Computed values

compound; space group; system; theory; remark; result
CH3–Si(111) with 100% coverage of the atop sites; -; "C atom (in C2H4; bonded to 2 H and C, and to Si of the surface) of reacted C2H4 (turned into C3H7 (with CH3 from the slab, on Si)), adsorption density 0.87 nm⁻²"; r²SCAN ΔSCF on r²SCAN+rVV10 geometries; other products may be lower; C 1s core-level binding energy (CLBE, from the surface's pre-adsorption vacuum level, aligned to one measured peak) 288.01 eV
Al4Sb3As; P-43m; W on Al's site, an ordered alloy; DD-RSH-CAM; -; photoluminescence linewidth at room temperature for recombination of a conduction-band electron with the defect in charge state +1 0.25 eV
baddeleyite-type HfO2; -; nearest-neighbor Nb_{Hf}–Si_{Hf} pair, net spin moment: 1 μB for charge 0, 2 μB for charge -1, metastable defect configuration for charge -1; DFT (r2SCAN); -; "ΔQ in the one-dimensional configuration coordinate diagram (0/-1) 1.50 amu^½ Å; maximum ionic displacement between the 0 and -1 charge states 0.13 Å"
bare GaN(10-10); -; "N atom (in NH2; bonded to 2 H, and to 2 Ga of the surface) of the adsorbed product of the step NH3 → NH2* + H* (NH3 dissociates at a bond to H), coverage 1.01 per nm²"; r²SCAN ΔSCF on r²SCAN+rVV10 geometries; "its lab check passed, but had no case like this; the product may have lower forms"; "N 1s core-level binding energy (CLBE, from the surface's pre-adsorption vacuum level, aligned to one measured peak) 403.62 eV; ΔBE(N 1s) vs. the substrate peak 1.83 eV; initial-state contribution to the N 1s core-level shift relative to the substrate peak 0.73 eV; N 1s XPS shift due to final-state effects, measured from the substrate's own peak 1.10 eV"
α-cristobalite SiO2(101) surface with 4.9 single silanol groups per nm²; -; "band of the Si-O stretch of O bonded to Hf and Si (mixed with the bend of OH bonded to Hf and Si; one mode per cell) at the reacting site after the step O-HfCl2(OH)* + H2O → O-HfCl(OH)2* + HCl (earlier: HfCl4 binds at O-H and loses Cl as HCl, then H2O replaces the grafted group's Cl with OH, releasing HCl), supercell cross-section 1.6 nm²"; r²SCAN+rVV10; "not checked against measurements; the product may have lower forms"; integrated IR absorption intensity per cell, polarised along the surface normal 56 km/mol
amorphous phase of In-Ga-Zn-O with 1:1:4 cation stoichiometry; -; "Zn atom (bonded to 4 O; 3.30 Å from the defect) at an O vacancy (charge 0; the missing O was bonded to 2 Ga and 2 Zn; nearest metals Ga at 1.5 Å, Ga at 1.6 Å, Zn at 2.5 Å, Zn at 2.8 Å and Zn at 3.3 Å)"; DFT (r2SCAN); "not checked against measurements; a learned potential made the glass; includes a lasting rearrangement of the glass; with the core hole its sign may differ"; "initial-state contribution to the Zn 1s binding energy shift from the average over Zn atoms in the defect-free film 0.44 eV; initial-state chemical shift of the Zn 1s XPS binding energy from the same atom's defect-free value 0.01 eV"
N on O's site near the interface of SiO2 on Si3N4; -; 5.2 Å into the amorphous SiO2 from interface 2, at a site bonded to 2 Si, Fermi level at the VBM of amorphous Si3N4, against N2 molecules and O2 molecules; DFT (r2SCAN); "one site in one model; not checked against measurements"; "defect formation energy in charge state +1 7.08 eV; defect formation energy in charge state 0 5.23 eV"
amorphous indium-gallium oxide (1:1 In:Ga); -; "interstitial H (charge -1; with two electrons trapped on metals)"; DFT (r2SCAN); "not checked against measurements; a learned potential made the glass; without the cell's charged background, about 0.2 eV higher per unit of positive charge; with the core hole its sign may differ; some sites may ionize in a larger cell; some sites aren't minima in HSE06; most sites include a lasting rearrangement of the glass; most sites are probably less stable than at charge +1"; "initial-state ΔEB(O 1s) (mean for non-hydroxyl O within 4 Å of the defect, referenced to the same atoms in the defect-free cell, averaged over 32 sites) -0.06 eV; O 1s core-level shift ΔEB in the initial-state approximation, averaged over O within 4 Å of the defect excluding hydroxyl groups and referenced to those atoms without the defect (lowest value among 32 sites) -0.29 eV; initial-state O 1s binding energy shift (averaged over non-hydroxyl O within 4 Å of the defect, relative to the same atoms in the defect-free structure, maximum of 32 sites) 0.27 eV"
zinc-blende Si0.5Ge0.5; F-43m, #216; Cr_{i}, an ordered alloy, charge +1, spin 5/2, about Td symmetry, nucleus: Si with 4 Ge at 2.40 Å, 4.62 Å from the atom with the most spin, mean of 12 alike; DD-PBE0 on HSE06 geometries; the isotropic part lacks core polarization; "isotropic HFCC of ²⁹Si -3.05 MHz; silicon-29 dipolar hyperfine coupling constant (A∥ − A_iso)/2 -0.20 MHz"
amorphous phase of In-Ga-Zn-O with 3:1:1 cation stoichiometry; -; O atom (bonded to 2 In, 1 Ga and 1 Zn at 1.96 to 2.28 Å), quenched structure 8, no defects; DFT (r2SCAN); "such values missed their lab check; a learned potential made the glass"; "C_Q(¹⁷O) -1.28 MHz; quadrupolar asymmetry 0.30"
gaseous P(iPr)Cl2; -; name: dichloro(isopropyl)phosphine; binary-encounter-Bethe (BEB) theory on G0W0 levels//ωB97X-D3(BJ); this method missed its lab check; maximum total electron-impact ionization cross section 19.1 Å²
amorphous-phase InGaZnO4; -; "Zn atom (bonded to 4 O; 2.96 Å from the defect) at an O vacancy holding one H (charge -1; as H on metal; the missing O was bonded to 2 Ga and 1 Zn; nearest metals Ga at 1.4 Å, Zn at 1.9 Å, Ga at 2.3 Å, Ga at 3.0 Å and Zn at 3.4 Å)"; LAK on r²SCAN geometries; "such values missed their lab check; a learned potential made the glass; it may ionize in a larger cell; metals trap two of the electrons, and in HSE06 such forms are almost never as stable as charge +1"; ⁶⁷Zn quadrupole coupling constant (C_Q) 18.9 MHz
initially bare (110) surface of rutile SnO2 after exchanging 2.3 oxygen atoms per square nanometer for 2 bromine atoms apiece; -; removal of one surface atom as SnBr4(g), 1.29 nm^2 surface supercell; RPBE//r²SCAN+rVV10; "not checked against measurements; an upper bound; sensitive to the slab's thickness"; energy cost of removal at the easiest site found, with any ligands abstracted from the surface 3.94 eV
Ge(110), with one H on each top Ge atom, after replacing 8.8 H per nm² by Cl; -; 1.36 nm² cell; rev-vdW-DF2//r²SCAN+rVV10; r2SCAN+rVV10 missed its lab check on level shifts; change in the vacuum level from the unmodified surface, with potentials aligned deep in the slab 1.74 eV
CoSi; P213, #198; bound H–vacancy pair, with the vacancy on the Co site,; r²SCAN+rVV10 on rescaled r²SCAN geometries; not checked against measurements; "log10 of the vacancy concentration per host atom required to trap 50% of the H at 100 °C -4.3; log10 of the vacancy concentration per host atom required to trap 50% of the H at 400 °C -2.8; log10 of the vacancy concentration per host atom required to trap 50% of the H at 800 °C -2.1"
m-ZrO2; -; nearest-neighbor F_{O}–Ti_{Zr} pair, charge -1, spin 1, on the O site with 3 Zr at a mean 2.09 Å, about C1 symmetry, nucleus: Ti with 6 O at 2.14 to 2.29 Å and 1 F at 2.20 Å, part of the defect and with the most spin; DD-PBE0 on HSE06 geometries; "transition-metal guests' couplings missed their lab check; much of the isotropic part may be the PAW potential's error; the orbital term is left out, and may be large"; A_iso(⁴⁷Ti) 38.8 MHz
β-Si3N4(0001) with 6.0 NH2 and 6.0 NH per nm²; -; band of the Si-N stretch of NH2 bonded to Hf and Si (4 modes per cell) at the reacting site before the step N-HfCl(NH2)2* + NH3 → N-Hf(NH2)3* + HCl (earlier: HfCl4 binds at N-H and loses Cl as HCl, then NH3 replaces the grafted group's Cl with NH2, releasing HCl (twice)), 1.5 nm² cell; r²SCAN+rVV10; -; "mean internuclear distance r of the bonds taking part in the stretch 1.759 Å; longitudinal Cartesian force constant between the bonded atoms 16.4 eV/Å²"
missing niobium atom on the C40 NbSi2(11-20) surface terminated by both niobium and silicon; -; most stable bulk-truncated termination; DFT-PBEsol; "the same calculation in r2SCAN missed its lab check on pure metals' adatoms; a lower path may exist; may not be converged with the cell's size; this ideal face wouldn't be stable in equilibrium"; "migration barrier parallel to [001] 3.74 eV; activation energy for diffusion along [001] (formation + migration), stoichiometric crystal at 300 °C 4.12 eV; energy barrier to migration at right angles to [001] 2.23 eV; sum of formation and migration energies for diffusion across [001], stoichiometric composition at 300 °C 2.61 eV"
P on In's site near the interface of Al2O3 on In-terminated InP(001); -; 8.6 Å into the InP from interface 2, the lower cation-terminated (001) face of InP against Al2O3, at a site bonded to 4 P; HISS; "one site in one model; one charge is only metastable; the same calculation in HSE06 missed its lab check"; Fermi level position above the InP VBM where the stable charge state changes between 0 and -1 1.94 eV
zinc-blende InP; F-43m, #216; nearest-neighbor P_{In}–Si_{In} pair, ground-state configuration in each charge state; DD-r²SCAN; the pair may not be bound; "relaxation volume in charge state +3 with the Fermi level at the valence band maximum -24.6 Å3; relaxation volume for q = +3, EF at the CBM 17.5 Å3; biaxial strain coefficient of the defect formation energy ((001) plane, tensile positive), lowest value over all orientations, charge state +3, Fermi energy at the valence-band edge 90 meV/%; (dE_f/dε_∥)_max over orientations, (001) biaxial strain, tension positive, q = +3, EF = E_VBM 118 meV/%; strain sensitivity of the defect formation energy under [110] uniaxial tensile stress, signed minimum over orientations (q = +3, Fermi level at VBM) 45 meV/%; upper limit over orientations of the formation energy vs. tensile strain slope, uniaxial stress along [110], charge +3, Fermi energy at the valence band edge 63 meV/%"
alpha-quartz GeO2; P3121; vacancy of O next to a vacancy of O, charge 0; DFT (r2SCAN); such values missed their lab check; "O 1s XPS binding energy shift from the pristine host (initial-state approximation, one atom 1.8 Å away from the defect center) -0.08 eV; Ge 2p XPS binding energy shift from the pristine host (initial-state approximation, one atom 1.9 Å away from the defect center) 0.17 eV; Ge 2p XPS binding energy shift from the pristine host (initial-state approximation, one atom 2.1 Å away from the defect center) 0.19 eV; Ge 2p XPS binding energy shift from the pristine host (initial-state approximation, one atom 2.2 Å away from the defect center) 0.14 eV; initial-state ΔEB(O 1s), defective minus perfect crystal, for a single atom 2.5 Å from the defect centre (lower signed value of 2 site types there) -0.09 eV; O 1s BE shift vs. defect-free bulk in the initial-state approximation (single atom 2.5 Å from the defect centre, higher-valued of 2 environments at this distance) 0.03 eV"
AlN(10-10), with one NH2 on each top Al and one H on each top N; -; band of the antisymmetric N-H stretch of weakly hydrogen-bonded NH2 bonded to Hf (one mode per cell) at the reacting site before the step N-H* + N-Hf(NH2)3* → (N)2Hf(NH2)2* + NH3 (earlier: HfCl4 binds at N-H and loses Cl as HCl, then NH3 replaces the grafted group's Cl with NH2, releasing HCl (three times)), 0.9 nm² cell; r²SCAN+rVV10; -; "mean internuclear distance r of the bonds taking part in the stretch 1.015 Å; longitudinal Cartesian force constant between the bonded atoms 40.7 eV/Å²; hydrogen-bonding distance r(H···N) 2.43 Å"
amorphous indium-gallium oxide (2:1 In:Ga); -; "H atom (neighbours In at 1.81 Å (which has 4 O), In at 2.04 Å (5 O); nearest O at 2.36 and 2.86 Å; H at 2.17 Å) at an O vacancy holding two H (charge 0; as two H on metals; the missing O was bonded to 2 In and 2 Ga; nearest metals In at 1.9 Å, Ga at 2.1 Å, In at 2.1 Å, Ga at 2.9 Å and Ga at 3.4 Å)"; DFT (r2SCAN); "such values missed their lab check, which had only other elements; a learned potential made the glass; includes a lasting rearrangement of the glass"; "quadrupolar coupling C_Q(²H) 0.063 MHz; quadrupolar asymmetry 0.11"
Br + Si(CH3)4 → HBr + Si(CH2)(CH3)3 (abstraction, gas phase); -; -; collision-limit rate theory on ωB97M-V//ωB97X-D3(BJ); no saddle was found, and the real rate may be far lower; "log10 of an upper limit on the rate constant (cm³ molecule⁻¹ s⁻¹) at 100 °C in the high-pressure limit -15.9; log10 of an upper limit on the rate constant (cm³ molecule⁻¹ s⁻¹) at 200 °C in the high-pressure limit -13.9; log10 of an upper limit on the rate constant (cm³ molecule⁻¹ s⁻¹) at 300 °C in the high-pressure limit -12.6; log10 of an upper limit on the rate constant (cm³ molecule⁻¹ s⁻¹) at 400 °C in the high-pressure limit -11.6"
interstitially incorporated Sn in amorphous La2O3; -; total charge +3, EF halfway between the band edges, sample mean over cells with the metal at each cell's lowest-energy site; PBEsol on r²SCAN geometries; "not checked against measurements; a learned potential made the glass; an electronic state is unsure; the glass settled further in some cells; this method may prefer other sites"; "dissolution energy relative to bulk Sn 0.71 eV; E_sol (ref. free Sn atom) -2.86 eV"
extra Ca atom in PSG with P:Si = 1:8; -; for q = 0, averaged over cells with only the lowest-energy site of each counted; HSE06 on r²SCAN geometries; "not checked against measurements; the glass is a bond-switching model"; E_sol (ref. free Ca atom) -4.39 eV
one Hf atom on free-standing monolayer h-BN with a 21.8° tilt boundary of pentagons and heptagons, with N-N bonds; -; -; rev-vdW-DF2 on r²SCAN+rVV10 geometries; "the same calculation in r2SCAN+rVV10 missed its lab check; the highest hop lies on one face, not in the crossing"; "saddle-point energy for passing through, measured from the free-atom limit -0.56 eV; ΔETS for passing through the sheet (ref. adatom on pristine sheet) 0.21 eV"
near-interface O vacancy in Al2SiO5/GaN(0001); -; 1.5 Å from interface 2 into the amorphous Al2SiO5, N-polar (000-1) GaN/Al2SiO5 interface, site with 2 Al + 1 Si neighbours; DFT (r2SCAN); "one site in one model; a metastable level in HSE06; the same calculation in HSE06 missed its lab check"; Fermi level position above the GaN VBM where the stable charge state changes between +1 and 0 1.60 eV
gaseous Cr(CO)4(SMe2)⁺; -; doublet, cation of: tetracarbonyl(dimethyl sulfide)chromium; ωB97M-V//ωB97X-D3(BJ); a ground state's spin is unsure; quartet-state electronic energy with respect to the doublet state -0.05 eV
amorphous In-Zn oxide (In:Zn = 2:1); -; "O atom (neighbours Zn at 2.04 Å (which has 4 O), In at 2.07 Å (5 O), In at 2.11 Å (5 O), Zn at 2.15 Å (4 O); 3.03 Å from the defect) at interstitial H (charge -1; as H on metal; nearest metals Zn at 1.6 Å, Zn at 2.4 Å, In at 2.7 Å, In at 3.3 Å and In at 3.4 Å)"; HSE06 on r²SCAN geometries; "such values missed their lab check; a learned potential made the glass; usually not the lowest form at this charge"; "C_Q(¹⁷O) 3.22 MHz; quadrupolar asymmetry 0.74"
polar orthorhombic (Pca21) Hf0.5Zr0.5O2 with Sc on 12.5% of the cation sites and Mo on 6.25% of the cation sites; -; stress-free, one Hf13Zr13Sc4Mo2O64 SQS, homogeneous ferroelectric reversal, oxygen shifting across the cation planes via the Pbcm phase; r²SCAN+rVV10; -; "mean anion travel with respect to the cation sublattice 0.729 Å; effective charge of an anion over its travel -2.04 e"
alpha-Al2O3; -; Ta_{Al}, spin magnetic moments of 2 and 3 μB in charge states 0 and -1, respectively; DFT (r2SCAN); such values missed their lab check; full width at half maximum of the emission band at 0 K for hole capture at charge -1 0.73 eV